compound & symmetry & system & functional & remark & result \\
\hline
Sc-Rh-Pd compound Sc4RhPd3 & No. 123 & (110) facet, t_film = 4.5 Å & r²SCAN+SOC & - & density of states within about 0.2 eV of the Fermi energy 0.724 states/eV per atom \\
La-Au-Al compound LaAu3Al3 & No. 59 & (100) facet, t_film = 8.8 Å & HSE12 & - & density of states within about 0.2 eV of the Fermi energy 0.320 states/eV per atom \\
Hf-V-Fe compound Hf2V3Fe & No. 194 & (10-10) facet, t_film = 13.3 Å & HSEsol & - & density of states within about 0.2 eV of the Fermi energy 0.500 states/eV per atom \\
Ta-Nb-Ru compound TaNb2Ru5 & No. 55 & (100) facet, t_film = 10.8 Å & LDA & - & density of states within about 0.2 eV of the Fermi energy 0.767 states/eV per atom \\
FeIr5 & Cm & (010) surface, 5.4 Å film & HSE12s & - & density of states within about 0.2 eV of the Fermi energy 0.584 states/eV per atom; electron spin polarization in an energy window around EF -17.08 %; maximum site-projected spin moment 3.822 μB \\
Mn-Ir compound Mn3Ir & No. 221 & (111) facet, t_film = 6.2 Å & rev-vdW-DF2 & doubtful & density of states within about 0.2 eV of the Fermi energy 1.068 states/eV per atom; electron spin polarization in an energy window around EF 0.79 % \\
NiCaSiGe2(100) surface & No. 107 & t_film = 4.2 Å & TM & - & density of states within about 0.2 eV of the Fermi energy 0.650 states/eV per atom \\
Ca-Pd-Ag compound Ca6Pd5Ag & - & thin film exposing the (010) face, ~15 Å thick ({110} of the parent cubic lattice), outermost Ca replaced by La & PBEsol & - & density of states within about 0.2 eV of the Fermi energy 0.631 states/eV per atom \\